Calculated properties

AgYCaSrSe4 (P2/m) by HSE06 → average distance between Ca and its 6 nearest neighbours 2.966 Å, average distance between Sr and its 6 nearest neighbours 3.082 Å
CaPbBi2As2O12 (C2) by r2SCAN → average distance between Ca and its 6 nearest neighbours 2.459 Å, average distance between Pb and its 6 nearest neighbours 2.512 Å
ordered Ba0.5Ca0.5B2F8 (C2/m) by r2SCAN+rVV10 → average distance between Ca and its 6 nearest neighbours 2.396 Å, average distance between Ba and its 6 nearest neighbours 2.654 Å
ordered Sr1.5Ca0.5GeS4 (C2) by HSE06 → average distance between Ca and its 6 nearest neighbours 2.903 Å, average distance between Sr and its 6 nearest neighbours 3.009 Å